With r²SCAN, we obtain for monoclinic CuMnSe4 (space group P21/c, No. 14) a states at the Fermi level of 0.33 per eV per atom. Calculations on Hf3Ru2Cu (space group P4/mmm) with r²SCAN yield a states at the Fermi level of 0.48 per eV per atom. Calculations on monoclinic C8H4Cl2S8 (space group C2/m, No. 12) with r2SCAN+rVV10 yield a states at the Fermi level of 0.075 per eV per atom. With r²SCAN, we obtain for tetragonal In2ScSr (space group P4/mmm, No. 123) a states at the Fermi level of 0.58 per eV per atom. With r²SCAN, we obtain for tetragonal Ge4IrLa2Pd3 (space group P4mm, No. 99) a states at the Fermi level of 0.55 per eV per atom. With r2SCAN+rVV10, we obtain for GaSbTe2 (space group R-3m) a states at the Fermi level of 0.033 per eV per atom. Calculations on Zr2CuAl4 (space group Cmcm) with r²SCAN yield a states at the Fermi level of 0.46 per eV per atom. With r²SCAN, we obtain for hexagonal Ag4CaMg6 (space group P-6m2, No. 187) a states at the Fermi level of 0.43 per eV per atom. Calculations on tetragonal AsAuLaO (space group P4/nmm, No. 129) with r²SCAN yield a states at the Fermi level of 0.61 per eV per atom. Calculations on tetragonal Cu4InLa2Zn3 (space group P-4m2, No. 115) with r²SCAN yield a states at the Fermi level of 0.60 per eV per atom. Calculations on L12 GaPt3 (space group Pm-3m, No. 221) with r²SCAN yield a states at the Fermi level of 0.68 per eV per atom. Calculations on Mg3GaSn2 (space group Cmmm) with r²SCAN yield a states at the Fermi level of 0.33 per eV per atom. Calculations on hexagonal GaMg4Pt2Si (space group P-6m2, No. 187) with r²SCAN yield a states at the Fermi level of 0.15 per eV per atom. Calculations on hexagonal B2CaLaNi8 (space group P6/mmm, No. 191) with r²SCAN yield a states at the Fermi level of 0.30 per eV per atom. With r2SCAN+rVV10, we obtain for ScSe5 (space group Cmcm) a states at the Fermi level of 0.22 per eV per atom. With r²SCAN, we obtain for monoclinic AuIrTi (space group C2/m, No. 12) a states at the Fermi level of 0.53 per eV per atom.